Calculated properties

Fe2RhPd (space group P4/mmm); DFT-PBEsol; lattice constant a: 2.700 Å; lattice constant c: 7.074 Å
Au2Rh2Ge2Se5S3 (space group Cm); HSE12s (remark: doubtful: it includes the strain energy of another functional's geometry); energy of mixing from AuRhGeS4 and AuRhGeSe4 in the Imma structure: 11.47 meV/atom
CaPb4TeSe4 (space group I4/m); SG4; calculated band gap: 0.9 eV
Hf4TiS4Se6 (space group P3m1), neutral Se interstitial, 45 atoms per supercell; r²SCAN+D3(BJ); largest shift of a host atom: 1.110 Å
Mn2ZnGa (space group Fm-3m), (110) slab, 4.1 Å thick layer; DFT-r2SCAN (remark: doubtful); spin polarisation near the Fermi level: -54.06 %
Na2BaSiSe4 (space group I-42m), (100) slab, 11.1 Å thick layer; HSE12s; calculated band gap: 3.1 eV
Tl2MnGeCl6 (space group R-3), (10-10) slab, 8.3 Å thick layer; DFT-r2SCAN (remark: not the ground state); net magnetic moment: 0.5 μB per atom
ordered Mg0.25Cd0.75Se (space group P-43m), P atom occupying a Se lattice site, site fraction 1/16; DFT-r2SCAN; substitution energy: 2.6 eV
CrAl8 (space group I4/mmm), (001) slab, 7.8 Å thick layer; DFT-PBEsol; density of states within about 0.2 eV of the Fermi level: 0.500 states/eV per atom; largest spin moment on one atom: 3.250 μB
ordered GaP0.6As0.4 (space group C2), (100) slab, 13.1 Å thick layer; PET-OMat-S (machine-learned potential); surface energy: 1.0 J/m²
MoCrC (space group P3m1), (11-20) surface, 7.3 Å film; DFT-PBEsol; surface energy: 3.5 J/m²
LaCoC (space group P21/c); PET-OMat-S (machine-learned potential); bulk modulus: 111 GPa
IrBiO4 (space group P2_1/c), (001) slab, 11.0 Å thick layer; r²SCAN+D3(BJ); surface energy: 1.0 J/m²
KZrF5 (space group Immm), (100) slab, 10.4 Å thick layer; DFT-HSE06; electron affinity: 1.5 eV
Mg5In2Ga (space group I4/mmm); DFT-HSE06; calculated band gap: 0.0 eV
In2GaAlAs4 (space group P3m1), neutral missing In atom (site 2 of 2), 32-site supercell, all Δμ = 0 relative to the elemental phases; DFT-PBEsol (remark: doubtful); formation energy: 2.6 eV